| Formula | System | Method | Remark | Result |
|---|---|---|---|---|
| N-decorated O vacancy near the interface of amorphous SiO2 on amorphous InGaZnO4 | depth in a-InGaZnO4 = 1.3 Å, relative to interface 1 | TASK | one site in one model; the glass itself may hold the carrier; the passivant doesn't stay bonded at the defect; includes a wider rearrangement of the stack; an unsure charge correction; the same calculation in HSE06 missed its lab check | +4/+3 trap level above the valence band edge of amorphous InGaZnO4 0.40 eV |
| missing O atom with 2 H atoms added, near the boundary of amorphous Al2O3 on amorphous InGaZnO4 | depth in a-InGaZnO4 = 6.4 Å, relative to interface 1 | HSE06 | one site in one model; the glass itself may hold the carrier; the passivant doesn't stay bonded at the defect; includes a wider rearrangement of the stack; its depth differs with its charge; this method missed its lab check | +4/+2 trap level above the valence band edge of amorphous InGaZnO4 2.45 eV |